Calculated properties

| Compound | Symmetry | Case | Method | Remark | Result |
|---|---|---|---|---|---|
| Ag2Cu2TeO6 | - | (010)-oriented film, slab thickness of about 9 Å, surface indexed in the ordered cell | HSE | not the ground state; doubtful | electron affinity 4.03 eV |
| Hf4TiSSe9 | Cm, no. 8 | - | HSEsol | - | calculated smallest direct gap 0.843 eV |
| Sr2MnTeO6 | I4/m, no. 87 | (100) slab, slab thickness = 5.6 Å | HSE | not the ground state | largest spin moment on one atom 2.613 μB |
| CsCd4PAs2 | P4/mmm, no. 123 | - | GGA-PBEsol | - | calculated band gap 0.21 eV |
| SrPd2InSi | P4/nmm, no. 129 | (100) slab, slab thickness = 8.7 Å | optB88-vdW | - | work function 3.82 eV |
| Cs3Rb2CuSb2 | R-3m, no. 166 | (10-10) slab, slab thickness = 9.0 Å | HSE | - | electron affinity 1.41 eV |
| c-boron arsenide | - | Cl-for-As substitution, 1 out of 27 | SCAN+rVV10 | - | substitution energy 4.26 eV |
| LaAuS2 | Pnnm, no. 58 | Cl-for-S substitution, 1 out of 16 | PET-MAD-S 1.6 (machine-learned potential) | - | substitution energy -0.12 eV |
| IrRh3P8 | P1, no. 1 | - | GGA-PBEsol | - | calculated band gap 0.52 eV |
| Ti6CSb | R-3, no. 148 | Bi-for-Sb substitution, 1 out of 4 | SG4 | doubtful: it includes the strain energy of another functional's geometry | substitution energy 0.97 eV |
| FeCuO | P4/nmm, no. 129 | two-dimensional structure, 1-layer | r2SCAN+rVV10 | not the ground state | net moment 1.32 μB per atom |
| Rh2PdSn | I4/mmm, no. 139 | (100) slab, slab thickness = 6.1 Å | PET-OMAD-S (machine-learned potential) | - | surface energy 1.75 J/m² |